Within r2SCAN, of the electrons alone, at long wavelengths, hexagonal OSr (P63/mmc) is found to have a real part of the refractive index of 1.890 and an optical birefringence of 0.018. Experimentally, OSr (rock-salt, Fm-3m) has a refractive index of 1.87 (at 589 nm).

tetragonal Br2O4Zn (I-42d) was studied in r2SCAN, of the electrons alone, at long wavelengths, where its real part of the refractive index equals 1.883 and its optical birefringence equals 0.274.

monoclinic S2Sb (C2/m) was studied in r2SCAN, of the electrons alone, at long wavelengths, where its real part of the refractive index equals 2.797 and its optical birefringence equals 1.112.

CaCl2-type CaBr2 (Pnnm) was studied in r2SCAN, of the electrons alone, at long wavelengths, where its real part of the refractive index equals 1.738 and its optical birefringence equals 0.023.